DFT results

| formula | symmetry | system | theory | remark | result |
|---|---|---|---|---|---|
| Zn₂Be₃O₅ | Cmc2₁, #36 | - | r2SCAN+rVV10 | - | atomic volume 8 Å3/atom |
| Bi₂MgO₅ | Pbca, #61 | - | DFT (r2SCAN) | - | atomic volume 14 Å3/atom |
| FeNi2Pd3 | Cmmm | - | DFT (r2SCAN) | - | density 10.37 g/cm3; formation energy with respect to competing phases 57 meV atom⁻¹; cohesive energy 4.45 eV per atom; electronic DOS g(EF) 0.72 per eV per atom |
| Na₃SeF | Pm-3m, #221 | - | DFT (r2SCAN) | - | magnetic moment 0.0 μB per atom |
| W₉S₁₆ | Cmcm, #63 | - | r2SCAN+rVV10 | - | atomic volume 19 Å3/atom |
| Ba2Ru2Cu4P5 | I4mm | (001) surface | DFT (r2SCAN) | - | surface energy σ 0.7 J m⁻² |
| titanium cobalt antimonide | Pnma, #62 | - | DFT (r2SCAN) | - | bulk elastic modulus 124 GPa |
| Ba₂RhPd | P-3m1, #164 | - | DFT (r2SCAN) | - | atomic volume 30 Å3/atom |
| Cr₂MnC₂ | Pnma, #62 | - | DFT (r2SCAN) | - | atomic volume 9 Å3/atom |
| YTiNb₂₆V₂₆C₅₄ | P-3m1, #164 | - | DFT-PBEsol | - | calculated electronic band gap 0.0 eV |
| Nd2Co2Al | P4/mbm | face: (0 0 1) | r2SCAN, with faces that a learned potential relaxed and DFT didn't | - | E_form of a 5 nm particle from MLFF-relaxed slabs not re-relaxed in DFT 0.119 eV per atom |
| NiFe₃O₆ | P1, #1 | - | r2SCAN+U | - | density 5.39 g/cm3; formation energy with respect to competing phases 70 meV atom⁻¹ |
| LiCuO₂ | C2/m, #12 | - | DFT (r2SCAN) | - | ΔHf -1.3 eV per atom |
| BaTh₂Sb₂S | P4/nmm, #129 | (001) facet | r2SCAN+rVV10 | - | workfunction 1.7 eV |
| Cs4TaAsS3 | P-1 | (101) surface | HSE06, as a correction to r2SCAN+rVV10 | a learned potential puts a cut that couldn't be used 0.07 J/m² lower | ionization potential from the HSE06 hybrid functional 3.27 eV; electron affinity χ of the lowest-energy surface calculated with HSE06 0.58 eV |
| thorium monoxide | Fm-3m, #225 | - | r2SCAN+rVV10 | - | bulk elastic modulus 178 GPa |
| ZrW₃Zn | P4/nmm, #129 | - | DFT (r2SCAN) | - | formation energy with respect to competing phases 80 meV atom⁻¹; electronic DOS g(EF) 0.53 per eV per atom |
| ScIn(PO₄)₂ | I-4m2, #119 | (100) facet | DFT (r2SCAN) | - | surface energy σ 0.7 J m⁻² |
| Ta₂Pd₃Te₅ | Pnma, #62 | - | r2SCAN+rVV10 | - | atomic volume 25 Å3/atom |
| Ti₃VC₃N | R3m, #160 | dilute limit of Cu doping | DFT (r2SCAN) | - | enthalpy of solution of Cu 2.71 eV; enthalpy of solution of Cu at saturation 2.71 eV; misfit volume of Cu 8.9 Å3; solution enthalpy difference (at saturation minus from the element) 0.00 eV |
| ordered W₀.₅Mo₀.₅SeS | P-6m2, #187 | - | r2SCAN+rVV10 | - | atomic volume 19 Å3/atom |
| AlSi2C2N | Pmn21 | (162) surface | DFT (r2SCAN) | may be polar | surface energy σ 2.9 J m⁻² |
| Mg₄InSbTe₄ | P2₁, #4 | - | hybrid DFT (HSE06) | - | ΔHf -0.8 eV per atom |
| vanadium pentoxide | P1, #1 | - | r2SCAN+rVV10 | - | G 47 GPa; tensile modulus 121 GPa |